Q: What does WC give for ZrSiO₄ [#65] (using the ZrGeO₄ cell parameters)?
A: The calculated band gap is 1.28 eV.
Measurements on unstrained ZrSiO4 (phase not stated) find a band gap of 6.5 eV.

Q: What does r2SCAN+D4 give for zinc-blende InAs [#216] (biaxially strained by -2% in the (001) plane)?
A: The energy relative to the unstrained cell is 6.005 meV/atom and the mean in-plane stress, positive in tension is -1.707 GPa.

Q: What does MACE-MPA-0 (machine-learned potential) give for β-tridymite SiO₂ (uniaxial [11̄00] strain of -3%)?
A: The energy relative to the unstrained cell is 7.285 meV/atom and the uniaxial stress, positive in tension is -4.417 GPa.

Q: What does PET-OMat-S (machine-learned potential) give for InGaAlP₃ [#156] (biaxially strained by +1% in the (0001) plane)?
A: The energy relative to the unstrained cell is 2.142 meV/atom and the mean in-plane stress, positive in tension is 1.490 GPa.

Q: What does GFN1-xTB (tight binding) give for Ni4GeSi3 [Pm] (+2% biaxial strain in the (001) plane) (remark: doubtful: it relaxed to a cell whose proportions differ from the given one's by over 8%)?
A: The volume is 14.0 Å³/atom.

Q: What does PET-OMat-S (machine-learned potential) give for MgZn₅S₆ [#8]?
A: The volume is 20.7 Å³/atom.

Q: What does DFT-PBE give for SnSi₅ [#38]?
A: The shear modulus (Hill average) is 46.00 GPa and the Young's modulus (Hill average) is 114.5 GPa.

Q: What does PW91 give for Na₃LiI₄ [#215]?
A: The calculated smallest direct gap is 3.869 eV.